Calculated properties

Task: estimate the SevenNet-0 (machine-learned potential) result for ScAg4 (space group I4/m).
Answer: energy of formation -0.21 eV/atom

Task: estimate the r2SCAN meta-GGA result for Be<sub>2</sub>ZnHgS<sub>4</sub> (space group Pm).
Answer: energy of formation -0.88 eV/atom